DFT results

Formula & Space group & Theory & Remark & V/N [Å^3/atom] \\
\hline
MgAu$_5$Cu$_4$ & P4/mmm, tetragonal & PET-OMat-S (machine-learned potential) & - & 15.5 \\
La$_6$RuSn$_2$ & P$\bar{6}$2m, hexagonal & r2SCAN & - & 31.3 \\
Sc$_2$IrRu$_3$As$_4$ & C222, orthorhombic & PBEsol & - & 16.5 \\
Ba$_2$Ca$_2$MnCoN$_4$ & Cm, monoclinic & PET-OMat-S (machine-learned potential) & - & 19.9 \\
FrAgSnCl$_2$F$_4$ & C2, monoclinic & r2SCAN & - & 25.7 \\
K$_4$InBr$_2$Cl$_3$ & C2/m, monoclinic & PBEsol & - & 32.4 \\
Ta$_2$NiAl$_3$ & P6$_3$/mmc, hexagonal & EAM (force field) & doubtful: it relaxed to a cell whose proportions differ from the given one's by over 8% & 16.0 \\
Ba$_2$TeH$_2$ & I4/mmm, tetragonal & PBEsol & - & 25.6 \\